Calculated properties

crystal	symmetry	method	result
NiP2Se6	C2	r2SCAN+rVV10	m<sub>e</sub>* (8° from a*) 1.0 mₑ; electron m* at 8° relative to the c axis 1.1 mₑ; electron effective mass m<sub>e</sub>* along the b direction 1.3 mₑ
CrCs<sub>2</sub>H<sub>5</sub>	P4/mmm	r2SCAN meta-GGA	effective mass of conduction electrons within the a–b plane 4.6 mₑ; electron effective mass along [001] 0.42 mₑ
Rb2UCl6	C2/m, monoclinic	r2SCAN+U	electron effective mass along [10−1] 11 mₑ; electron effective mass m<sub>e</sub>* along the b direction 14 mₑ; electron effective mass m<sub>e</sub>* at 21° from the (001) normal 19 mₑ
KCoMnCl5	C2/c	r2SCAN+U+rVV10	electron effective mass m<sub>e</sub>* along the b direction 22 mₑ; effective electron mass at 15° to the a direction 36 mₑ
C<sub>8</sub>H<sub>8</sub>ClN<sub>3</sub>O<sub>5</sub>Ru	P-1	r2SCAN+rVV10	electron effective mass along a 2.4 mₑ
Cs<sub>2</sub>S<sub>2</sub>O<sub>3</sub>·H<sub>2</sub>O	C2/m	r2SCAN meta-GGA	electron m* at 2° relative to the c axis 3.9 mₑ; electron effective mass m<sub>e</sub>* along the b direction 9.3 mₑ; m<sub>e</sub>* (2° from a*) 9.8 mₑ
Li<sub>3</sub>Se<sub>6</sub>Tb<sub>2</sub>Y	C2/m	r2SCAN meta-GGA	electron effective mass m<sub>e</sub>* along the b direction 0.42 mₑ; electron effective mass along a 0.42 mₑ; conduction-band effective mass normal to the (001) plane 0.54 mₑ
Cd<sub>3</sub>Cl<sub>8</sub>Sn	R-3m	r2SCAN+rVV10	effective mass of conduction electrons within the a–b plane 0.44 mₑ; electron effective mass along [001] 0.54 mₑ
CF<sub>2</sub>Y<sub>2</sub>	P-3m1	r2SCAN meta-GGA	effective mass of conduction electrons within the a–b plane 0.50 mₑ; electron effective mass along [001] 0.94 mₑ
Ca<sub>3</sub>MgP<sub>6</sub>Pa<sub>2</sub>	C2/m	r2SCAN meta-GGA	m<sub>e</sub>* at 2° from [101] 0.57 mₑ; electron effective mass m<sub>e</sub>* along the b direction 0.76 mₑ; m<sub>e</sub>* at 2° from [10−1] 1.6 mₑ
CsF<sub>8</sub>Hg<sub>2</sub>Na	P-1	r2SCAN meta-GGA	m<sub>e</sub>* at 2° from [110] 4.9 mₑ
FeWCl5	C2/c	r2SCAN+U+rVV10	electron effective mass along a 23 mₑ